[r2SCAN] cobalt diboride (Pnma): magnetic moment = 0.0 μB/atom
[r2SCAN] PdRhF6 (R-3): magnetic moment = 0.0 μB/atom
[r2SCAN] LaYOs4Si4 (P4/nmm): magnetic moment = 0.0 μB/atom
[r2SCAN] CsTlSn2Po6 (P1): magnetic moment = 0.0 μB/atom
[r2SCAN] Co3NiAlSi3 (R3): magnetic moment = 0.0 μB/atom
[BEEF-vdW] γ′-Ni3Al (Pm-3m): magnetic moment = 0.2 μB/atom [lab value: saturation moment per atom = 0.0575 μB (L12)]
[PBE] RuIr2Zn (P-6m2): magnetic moment = 0.0 μB/atom
[r2SCAN] K2VBr2F4 (I4/mmm): magnetic moment = 0.1 μB/atom
[r2SCAN] MgZnO2 (P4/mmm): magnetic moment = 0.0 μB/atom
[r2SCAN+rVV10] BaGa2Se4 (I-4): magnetic moment = 0.0 μB/atom
[PBE] K2NiF4-type Sr2MnO4: magnetic moment = 0.0 μB/atom
[r2SCAN] YMgSi (I4/mmm): magnetic moment = 0.0 μB/atom
[r2SCAN] Ba5Ti3O11 (Imm2): magnetic moment = 0.0 μB/atom
[r2SCAN] Na2CuAlP2 (P-4m2): magnetic moment = 0.0 μB/atom
[r2SCAN] Pd6In5 (P3m1): magnetic moment = 0.0 μB/atom
[r2SCAN] K2CoMnS4 (Fddd): magnetic moment = 0.0 μB/atom
[r2SCAN+rVV10] Mg38O38S3 (P2): magnetic moment = 0.0 μB/atom
[r2SCAN+rVV10] Y3Br4 (P21/m) (remark: the magnetic order is undecided): magnetic moment = 0.0 μB/atom
[PBE] Pd3Pb2S2 (Imma): magnetic moment = 0.0 μB/atom
[PBE] MoNi6Rh2 (P-31m): magnetic moment = 0.1 μB/atom
[r2SCANh] LiOsO2F2 (I41md): magnetic moment = 0.0 μB/atom
[r2SCAN] Nb3N2 (R-3c): magnetic moment = 0.0 μB/atom
[r2SCAN] Cs2TlGaH6 (Fm-3m): magnetic moment = 0.0 μB/atom
[r2SCAN+D4] LiOH·H2O (Cm): magnetic moment = 0.0 μB/atom